Calculated properties

1. RhLaP (I41md, tetragonal): r²SCAN permittivity at 633 nm (ε1) 7.3, permittivity at 633 nm (ε2) 20